Calculated properties

Nb4Sn3 [I4/mmm], neutral Sn vacancy (14-fold site), 35-atom cell, Nb-rich by r²SCAN+SOC (remark: doubtful: it includes the strain energy of another functional's geometry) -> E_form 1.85 eV
triclinic ordered SnS1.5Te0.5 [#1], neutral sulfur-site vacancy (V(S)) (site 2 of 6), 24-atom supercell, referenced to the pure elements by HSE06+D3(BJ) (remark: doubtful: it includes the strain energy of another functional's geometry) -> E_form 2.09 eV
tetragonal Y2CoAg [#123] by LDA+SOC -> density of states within about 0.2 eV of the Fermi energy 0.913 states/eV per atom, maximum local spin moment 0.207 μB, maximum absolute m_orb over all atomic sites 0.011 μB
MnS2 [R-3m], sheet, 4 layers by rVV10 -> magnetic moment per atom 0.98 μ_B/atom
Y7Pd2S2 [Imm2], (010) surface, 7.4 Å film by r2SCAN meta-GGA -> avg. NN distance rNN 2.754 Å, geometric slab thickness excluding atomic radii 6.244 Å, smallest interatomic separation 2.689 Å
trigonal GeSi7C7Sn [#156], indium atom occupying a silicon lattice site (In(Si)) (site 4 of 7), 1 of 21 replaced by r2SCAN meta-GGA -> density of states within about 0.4 eV of the Fermi energy 0.062 states/eV per atom
Sr2ZnGeN [P21/m], (010) surface, 3.8 Å film by HISS -> calculated lowest direct bandgap 1.119 eV
Co3Zn [P-6m2], neutral Co vacancy (next to 9 Co and 3 Zn), 36-atom cell by DFT (PBEsol) -> density of states within about 0.4 eV of the Fermi energy 0.971 states/eV per atom, spin polarization near the Fermi level -39.97 %, total magnetization of the cell 37.01 μB, maximum local spin moment 1.655 μB
tetragonal Sr2Ir4AlGe3 [#115], neutral germanium-site vacancy (V(Ge)) (4-fold site), 30-atom supercell, referenced to the pure elements by r2SCAN meta-GGA -> E_form 2.65 eV
tetragonal SrCuSi3 [#107], germanium atom occupying a silicon lattice site (Ge(Si)) (5-fold site), 1 of 27 replaced by r²SCAN+D3(BJ)-ATM -> energy of substitution 0.04 eV
cubic Cr3Pd [#223] by DFT (PBEsol) -> Poisson's ratio (Voigt–Reuss–Hill average) 0.384, longitudinal wave velocity of the polycrystalline aggregate 6.218 km/s, vt (polycrystal) 2.698 km/s, θD from the mean sound velocity 394.7 K
monoclinic Mg2Si3O8 [#12] by HSE06 hybrid DFT -> a-axis lattice constant 10.01 Å, lattice constant b 5.421 Å, length of lattice vector c 4.576 Å, D_calc 3.705 g/cm^3, avg. NN distance rNN 1.796 Å, interaxial angle β in the conventional cell 109.6 degrees
triclinic BaCrP2O7 [#2], neutral oxygen-site vacancy (V(O)) (site 6 of 7), 44-atom supercell by r2SCAN meta-GGA -> total magnetization of the cell 16 μB, maximum local spin moment 3.334 μB
BaCu2Se2 [P-3m1], (11-20) surface, 6.3 Å film by r2SCAN meta-GGA -> conduction band minimum below the vacuum level 2.01 eV
tetragonal Cu2NiZnTe4 [#121], selenium atom occupying a tellurium lattice site (Se(Te)), 1 of 16 replaced by DFT (PBEsol) -> density of states within about 0.4 eV of the Fermi energy 0.677 states/eV per atom
monoclinic CdIn2S2Se2 [#5], tellurium atom occupying a sulfur lattice site (Te(S)), 1 of 10 replaced by r²SCAN+D3(BJ) -> energy of substitution 0.73 eV
orthorhombic Sc2Te3 [#70], (100) facet, slab thickness = 4.1 Å by HSE06 hybrid DFT -> calculated energy band gap 1.60 eV
rhombohedral BaLa2Pt [#166], (11-20) facet, slab thickness = 6.3 Å by HISS (remark: doubtful: it includes the strain energy of another functional's geometry) -> surface energy γ 0.65 J/m²
rhombohedral CdCN2 [#166], manganese atom occupying a cadmium lattice site (Mn(Cd)), x_Mn = 25% by DFT (PBEsol) -> total magnetization of the cell 5 μB, maximum local spin moment 4.269 μB
rhombohedral Sc2SnAs [#166], neutral scandium antisite on the tin site (Sc(Sn)), 28-atom supercell by BEEF-vdW -> density of states within about 0.4 eV of the Fermi energy 0.631 states/eV per atom
orthorhombic La2Pt5Zn5 [#47], iron atom occupying a platinum lattice site (Fe(Pt)) (next to 6 Zn), 1 of 10 replaced by DFT (PBEsol) -> density of states within about 0.4 eV of the Fermi energy 0.570 states/eV per atom, spin polarization near the Fermi level -17.25 %, total magnetization of the cell 2.283 μB, maximum local spin moment 2.563 μB
M'-LuTaO4 [P2/c], Y substituting for Lu, 1 in 4 by r2SCAN meta-GGA -> calculated maximum gap around the Fermi energy 4.615 eV, calculated energy of the lowest unoccupied state relative to the highest occupied state 4.615 eV
rhombohedral Na3InCl6 [#148], selenium atom occupying a chlorine lattice site (Se(Cl)), 1 of 18 replaced by HSE06 hybrid DFT -> calculated maximum gap around the Fermi energy 1.864 eV, calculated energy of the lowest unoccupied state relative to the highest occupied state 1.838 eV, total magnetization of the cell 1 μB, maximum local spin moment 0.547 μB
tetragonal LaY2In9 [#123], tin atom occupying an indium lattice site (Sn(In)) (site 3 of 4), 1 of 18 replaced by DFT-LDA -> density of states within about 0.4 eV of the Fermi energy 0.454 states/eV per atom
Ge3SeS2 [Ima2] by DFT-LDA -> calculated energy band gap 0.00 eV
cubic W [#223] by r2SCAN meta-GGA -> a-axis lattice constant 5.053 Å, D_calc 18.93 g/cm^3, avg. NN distance rNN 2.601 Å, smallest interatomic separation 2.527 Å; vs experiment: a = 5.046 Å (β, cubic), density = 19 g/cm³ (β (A15))
orthorhombic Ni2SnAs [#59], cadmium atom occupying a tin lattice site (Cd(Sn)), 1 of 8 replaced by DFT (PBEsol) -> energy of substitution 0.59 eV
rock-salt SnSe [Fm-3m], Pb substituting for Sn, 1 in 16 by HSE06 hybrid DFT (remark: doubtful: it includes the strain energy of another functional's geometry) -> energy of substitution -0.39 eV
β-V2O5, germanium atom occupying an oxygen lattice site (Ge(O)) (site 5 of 5), 1 of 20 replaced by GW (G0W0@r²SCAN) -> calculated energy of the lowest unoccupied state relative to the highest occupied state 0.782 eV
monoclinic Y5TiN6 [#12] by r²SCAN+D3(BJ) -> density of states within about 0.4 eV of the Fermi energy 0.171 states/eV per atom
monoclinic ordered PbS0.2Te0.8 [#12], sodium atom occupying a lead lattice site (Na(Pb)) (next to 6 Te), 1 of 15 replaced by r2SCAN meta-GGA -> average of the 6 shortest interatomic distances from the doping site 3.215 Å, per-atom volume change ΔV/V0 -0.914 %
Sr2PtZn3Ga4 [C222], Au substituting for Zn (5-fold site), 1 in 9 by r2SCAN meta-GGA -> energy of substitution -0.70 eV